DFT results

1. rock-salt scandium nitride (Fm-3m), (110) face, 16.0 Å thick film: PBE ionization energy 3.32 eV
2. antifluorite potassium sulphide, neutral Li_{i} defect, 24-atom simulation cell, K-rich chemical potentials: PBEsol energy of formation 1.21 eV